DFT results

Ni₅Ru₄ [No. 139] | SevenNet-l3i5 (machine-learned potential) (remark: without LO-TO splitting) | highest zone-center phonon: 250 cm-1
AgZn₂Zr [No. 225] | WC (remark: without LO-TO splitting) | highest zone-center phonon: 212 cm-1
B6NP5 [Pmm2] | GFN1-xTB (tight binding) (remark: without LO-TO splitting) | highest zone-center phonon: 859 cm-1
PtSiTa [No. 189] | PBEsol (remark: without LO-TO splitting) | highest zone-center phonon: 422 cm-1